compound; system; method; remark; smallest bond length d(Si–H) [angstrom]; largest bonded Si–H distance [angstrom]; smallest bond length d(Si–N) [angstrom]; largest bonded Si–N distance [angstrom]; adsorbate–substrate bond distance d(Si–O) [angstrom]; height relative to the topmost heavy atom of the surface before adsorption [angstrom]
OH-terminated amorphous InGaZnO4 (6.9 OH nm⁻²); Si atom (bonded to 2 H and 2 N, and to O of the surface) of intact adsorbed SiH2(NHtBu)2, coverage 0.43 per nm²; r²SCAN+rVV10; "one small patch, and a learned potential made the glass; the surface is metastable, as it has a lower form; a bond of the surface opens"; 1.54; 1.55; 1.72; 1.95; 1.71; 1.1